Calculated properties

With LDA, we obtain for Co3Pd in Imm2 a magnetization M of 1.3 μB per atom. With r²SCAN, we obtain for Pu3Sn in P4mm (+1.5% isotropic strain within the (100) plane) a magnetization M of 0.0 μB per atom. Calculations on Cs2CuTlF6 in Fm-3m with MS1 yield a magnetization M of 0.2 μB per atom. With r²SCAN, we obtain for SrFeCr2O8 in P-3m1 (+1% uniaxial strain along [11-20]) a magnetization M of 0.3 μB per atom. Calculations on Np2Rh2Sn in P4/mbm (+2% [001] uniaxial strain) with r²SCAN yield a magnetization M of 1.4 μB per atom. Calculations on Ti2AgAl3 in P63/mmc with WC yield a magnetization M of 0.2 μB per atom. With vdW-DF2, we obtain for MnN2Se2 in P-3m1 a magnetization M of 0.6 μB per atom. With WC, we obtain for GdScP2 in R-3m a magnetization M of 1.7 μB per atom. With r²SCAN, we obtain for RbCr5S8 in C2/m (+1.5% biaxial (001) strain at constant perpendicular cell length) a magnetization M of 1.1 μB per atom. Calculations on copper(I) hexafluoroantimonate in P3m1 with MS0 yield a magnetization M of 0.1 μB per atom. With HSE, we obtain for VNiSi3 in P2/m (remark: doubtful: the cell isn't fully relaxed) a magnetization M of 0.4 μB per atom. Calculations on CrNiSi in Pnma (spins parallel) with GGA-PBEsol yield a magnetization M of 0.6 μB per atom. With PBEsol+U, we obtain for europium hydride chloride in P4/nmm a magnetization M of 2.3 μB per atom. With mBJ, we obtain for CuGeF4 in C2/c (at 9 GPa) a magnetization M of 0.2 μB per atom. Calculations on Eu4Sb2O in I4/mmm (+2.4% biaxial (001) strain at constant perpendicular cell length) with GGA-PBEsol yield a magnetization M of 4.0 μB per atom. Calculations on PbFe2Cl6 in P-31m (same cell size and shape as PbMn2Cl6) with revTPSS yield a magnetization M of 0.9 μB per atom. With MN12-SX, we obtain for MgMnF6 in P312 a magnetization M of 0.4 μB per atom. Calculations on Ta3NbW2Co2 in Pmm2 (same cell size and shape as Ta3NbW2Ru2) with r²SCAN yield a magnetization M of 0.3 μB per atom. Calculations on MoMnIrGe in F-43m (+2% strain along [001], no Poisson relaxation) with GGA-PBEsol (remark: doubtful) yield a magnetization M of 0.5 μB per atom. With optB88-vdW, we obtain for Mo2VSe6 in C2/m a magnetization M of 0.0 μB per atom. With GGA-PBEsol, we obtain for Mn2Ir3Ge in P6_3/mmc (remark: not the ground state) a magnetization M of 1.4 μB per atom. Calculations on La2FeScSe6 in Fm-3m (at 1 GPa) with GGA-PBEsol yield a magnetization M of 0.1 μB per atom. Calculations on Lu2MnIr4As3 in P-4m2 with vdW-DF (remark: not the ground state) yield a magnetization M of 0.2 μB per atom. With TM, we obtain for L12 PtCo3 a magnetization M of 1.4 μB per atom.